We ran optB88-vdW on rev-vdW-DF2 geometries on an ordered monolayer of the phosphonic acid C4H11O3P (R-PO(OH)2 → RPO3* + H2, R = butyl) on pristine (110) facet of Ta (grafting density 4.35 molecules/nm², 1 per simulation cell) (remark: not checked against measurements; noisy by about 0.05 eV) and found that its work function of the uncoated surface is 4.99 eV.
When a vacancy of Mo beside O on Te's site in free-standing monolayer 2H-MoTe2 is calculated with r2SCAN+rVV10 + SOC (remark: such values missed their lab check), the transition level above valence band (-1/-2) is 1.25 eV, the transition level below conduction band (-1/-2) is -0.21 eV and the transition level relative to the vacuum level (-1/-2) is -3.70 eV.
We ran DFT-r2SCAN on an O atom (bonded to 4 Zn; 3.99 Å from the defect) at an O vacancy holding one H (charge -1; as H on metal; the missing O was bonded to 5 Zn; nearest metals Zn at 2.0 Å, Zn at 2.0 Å, Zn at 2.2 Å, Zn at 2.4 Å and Zn at 2.5 Å) in amorphous ternary oxide containing gallium and zinc in a mole ratio of 1 to 5 (remark: not checked against measurements; a learned potential made the glass; it may ionize in a larger cell; metals trap two of the electrons, and in HSE06 such forms are almost never as stable as charge +1; without the cell's charged background, about 0.2 eV higher per unit of positive charge; with the core hole its sign may differ) and found that its initial-state O 1s binding-energy shift (relative to its element's mean in the defect-free film) is -0.16 eV and its initial-state O 1s binding-energy shift (relative to the same atom without the defect) is -0.05 eV.
When the recoil ejection of Cl from the surface of initially bare Mo(100), then modified (added Cl: 2.5 per nm²) (kick along the outward normal to the Cl atom, which has 2 Cl-Mo bonds to the surface and is outermost, 0.79 nm² cell at 0 K) is calculated with DFT-r2SCAN, the mean length of its Cl-Mo bonds to the surface (before the kick) is 2.50 Å, the Bader charge of the kicked Cl (before the kick) is -0.61 e and the mean Bader charge of the Mo bonded to it (before the kick) is 0.22 e.
We ran r2SCAN on HSE06 geometries on V_O-H_i in hexagonal La2O3 in P-3m1 (charge -3, spin 1, on the O site with 4 La at a mean 2.39 Å, about C3v symmetry, nucleus: La with 6 O at 2.41 to 2.87 Å, 3.71 Å from the atom with the most spin) (remark: hardly checked against measurements for such a metal; not fully relaxed; the orbital term is left out, and may be large; the isotropic part lacks core polarization) and found that its isotropic ¹³⁹La hyperfine coupling a is -85.1 MHz and its axial ¹³⁹La hyperfine coupling b (A∥ = a + 2b) is 2.62 MHz.
When lateral H transport along the coincidence interface of the (111) face of Cu with the Si-terminated (111) face of 3C-SiC (coincidence-site match of 13:9 surface cells, θ = 13.9°, SiC strain -1.4%, -1.4%) is calculated with DFT-PBEsol (remark: the same calculation in r2SCAN missed its lab check; an idealized interface), the energy of the substitutional H above the most stable state of H there is 0.70 eV and the energy of the interstitial H above the most stable state of H there is 0.00 eV.
When H transfer from adsorbed SiH4 to the surface, leaving adsorbed SiH3, on Si-terminated C54-TiSi2(111) already bearing 3.7 N(CH3)2 per square nanometer (slab area 1.36 × 10⁻¹⁴ cm² per cell) is calculated with harmonic transition-state theory on RPBE//rev-vdW-DF2 (remark: the barrier may be far too high, as the top wasn't joined to the reactant; any barrier to entering the layer is left out; no saddle, as the path falls straight to the products), the log10 of the reaction probability per collision from the gas (300 °C, if the layer doesn't block it) is -14.7.
When a Si atom (bonded to 1 F at 1.61 Å and 3 Si at 2.33 to 2.37 Å; bonded to the added F; 0.6 Å into the Si from the interface) at a Si dangling bond (backed by three Si, a model of the Pb1 centre) with added F (charge 0; at the interface) in a stack of nitrided SiO2 on (001) silicon is calculated with HSE06 ΔSCF (remark: atoms' shifts narrowly missed their lab check; one small model of the interface; the frozen core made Si's shifts 12% too large in test molecules), the core-level Si 2p binding-energy shift (relative to the mean line inside the Si without the defect) is 1.18 eV.
We ran LDA on r2SCAN+rVV10 geometries on a shorted FeCAP made of (001)-oriented Pca21 Hf0.5Zr0.5O2 and W(110) electrodes (8 cation planes thick, ordered alloy, bcc W strained to fit the film, abrupt single-domain model, polarization counted from cubic fluorite, with 1/2 O removed and 1/2 F added for each outermost cation at its top interface, at the top electrode) (remark: the same calculation in r2SCAN+rVV10 missed its lab check; includes any change in the interface's bonding) and found that its change in the electron barrier on polarization switching (pointing away from the electrode minus toward it) is -0.53 eV.
We ran DFT-HSE06 on V_O near the HfO2/GaN(0001) interface (interface 2, GaN (000-1) (N face)/amorphous HfO2, d = 2.1 Å into the HfO2, site bonded to 3 Hf atoms) (remark: one site in one model; a lower structure may be missing; this method missed its lab check) and found that its transition level above valence band of GaN (+2/+1) is 2.51 eV, its transition level below conduction band of GaN (+2/+1) is 0.70 eV, its transition level above valence band of amorphous HfO2 (+2/+1) is 3.30 eV and its transition level below conduction band of amorphous HfO2 (+2/+1) is 2.25 eV.
We ran r2SCAN+rVV10//rev-vdW-DF2 on Ru(CO)4 adsorbed on Al-terminated RuAl(100) precovered with 13.0 H per nm² (slab area 1.07 × 10⁻¹⁴ cm² per cell) (remark: the same calculation in rev-vdW-DF2 missed its lab check on clean surfaces; the layer rearranges into a higher form than its reference, and a lower one may exist; it may split as it lands) and found that its adsorption energy (negative if bound) is -3.24 eV and its change in adsorption energy from the clean surface (positive if weaker) is -0.10 eV.
We ran DFT-HSE06 on an As dangling-bond site (back-bonded to one As, one Ga and one In) with the As replaced by O, near the Al2O3/As-terminated In0.5Ga0.5As(001) interface (depth 1.3 Å in In0.5Ga0.5As from interface 2, between its lower As-terminated (001) face and Al2O3) (remark: one site in one model) and found that its net spin moment (charge state 0) is 0.00 μB, its length of the O atom's shortest bond, to As (charge state 0) is 1.788 Å and its intrinsic atomic orbital (IAO) charge of the O atom (charge state 0) is -0.83 e.